Simulation summary

| crystal | symmetry | method | result |
|---|---|---|---|
| NaNb10O18 | P2_1/c, monoclinic | DFT-r2SCAN | average Bader volume of Na 9.8 Å³; average Bader volume of Nb 10.9 Å³; average Bader volume of O 13.1 Å³ |
| RuRhAlSi | F-43m, cubic | DFT-r2SCAN | average Bader volume of Ru 18.1 Å³; average Bader volume of Rh 17.8 Å³; average Bader volume of Al 4.4 Å³; average Bader volume of Si 10.6 Å³ |
| NiPdO | P4/mmm, tetragonal | DFT-r2SCAN | average Bader volume of Ni 9.6 Å³; average Bader volume of Pd 16.5 Å³; average Bader volume of O 8.6 Å³ |
| TlAgSnBr6 | P-31c, trigonal | r²SCAN+rVV10 | average Bader volume of Tl 32.2 Å³; average Bader volume of Ag 20.2 Å³; average Bader volume of Sn 14.9 Å³; average Bader volume of Br 37.8 Å³ |
| Sc10Ge3Bi3 | P-62m, hexagonal | DFT-r2SCAN | average Bader volume of Sc 14.3 Å³; average Bader volume of Ge 33.4 Å³; average Bader volume of Bi 37.2 Å³ |
| Al4VO7 | Cmcm, orthorhombic | r²SCAN+U | average Bader volume of Al 3.5 Å³; average Bader volume of V 12.0 Å³; average Bader volume of O 15.9 Å³ |
| SrTeO3·H2O | P2_1/c, monoclinic | r²SCAN+rVV10 | average Bader volume of Sr 17.0 Å³; average Bader volume of H 1.6 Å³; average Bader volume of Te 20.6 Å³; average Bader volume of O 16.8 Å³ |
| Ta4Nb3Re | P4/mmm, tetragonal | DFT-r2SCAN | average Bader volume of Ta 17.2 Å³; average Bader volume of Nb 16.9 Å³; average Bader volume of Re 20.5 Å³ |
| Ti6C2O | P4_2/mnm, tetragonal | DFT-r2SCAN | average Bader volume of Ti 12.5 Å³; average Bader volume of C 14.7 Å³; average Bader volume of O 10.2 Å³ |
| Y2NiSn | P2_1/m, monoclinic | DFT-r2SCAN | average Bader volume of Y 17.4 Å³; average Bader volume of Ni 25.6 Å³; average Bader volume of Sn 36.0 Å³ |
| Mn2AgAu6 | C2/m, monoclinic | DFT-r2SCAN | average Bader volume of Mn 11.4 Å³; average Bader volume of Ag 15.9 Å³; average Bader volume of Au 19.1 Å³ |
| HgAlSeBr | P3m1 | r²SCAN+rVV10 | average Bader volume of Hg 38.2 Å³; average Bader volume of Al 6.0 Å³; average Bader volume of Se 36.0 Å³; average Bader volume of Br 35.9 Å³ |